Within r2SCAN+rVV10, polar orthorhombic (Pca21) Hf0.5Zr0.5O2 with Ge on 6.25% of the cation sites (clamped to the polar phase's (111) plane at 0% biaxial strain, in its own lowest orientation, one quasi-random Hf15Zr15Ge2O64 cell) is found to have a mean Bader charge on Ge atoms of 2.52 e, a mean Bader charge on Hf atoms of 2.73 e, a mean Bader charge on Zr atoms of 2.69 e and a mean Bader charge on O atoms of -1.35 e.

Within r2SCAN+rVV10, polar orthorhombic (Pca21) ZrO₂ with 6.25% Ge on the cation sites, the dopants filling adjacent cation planes in turn, normal to the b axis (fully relaxed Zr₃₀Ge₂O₆₄ supercell) is found to have a mean Bader charge on Ge atoms of 2.50 e, a mean Bader charge on Zr atoms of 2.69 e and a mean Bader charge on O atoms of -1.34 e.